amorphous InGaZnO4 quenched at 270 K/ps, In atom (neighbours O at 2.13, 2.14, 2.15, 2.17, 2.23 and 2.51 Å; nearest metal Zn at 2.99 Å; 3.74 Å from the defect) at an O vacancy (charge +1; the missing O was bonded to 2 In, 1 Ga and 1 Zn; nearest metals Ga at 1.9 Å, Zn at 2.0 Å, In at 2.2 Å, In at 2.3 Å and Ga at 3.7 Å) by LAK on r2SCAN geometries (remark: a learned potential made the glass; it may ionize in a larger cell; this form is never the stable one in HSE06) → local s spin magnetization inside the PAW sphere 0.006 electrons, p component of the local spin magnetization in the PAW sphere 0.001 electrons, nd↑ − nd↓ in the atom's PAW sphere 0.000 electrons